Q: What does HSE06 hybrid DFT give for a (100) film of WMoCr (about 9 Å thick (on the ordered crystal's own axes))?
A: The electron work function is 3.92 eV.

Q: What does r2SCAN meta-GGA give for the (111) surface of MnIr3 [Pm-3m] (8.7 Å film)?
A: The electron work function is 5.11 eV.

Task: estimate the HSE06 hybrid DFT result for the NbPt (100) surface [Pmma, No. 51] (6.9 Å film).
Answer: electron work function 4.75 eV

Q: What does r2SCAN meta-GGA give for a (001) film of HfIn2 (about 13 Å thick, with Zn for the outermost In)?
A: The electron work function is 4.00 eV.

Task: estimate the HISS result for a (110) film of MnPtCuAl (about 11 Å thick, with In for the outermost Al).
Answer: electron work function 4.45 eV

Q: What does optB86b-vdW give for a (010) film of TiNi5 (about 10 Å thick, with Au for the outermost Ni)?
A: The electron work function is 5.48 eV.

Task: estimate the r²SCAN+SOC result for the Ta2Mo (110) surface [I4/mmm, No. 139] (6.8 Å film).
Answer: electron work function 4.75 eV

Q: What does HISS give for the (110) surface of Ag4CuIn [P4/mmm] (8.4 Å film)?
A: The electron work function is 4.22 eV.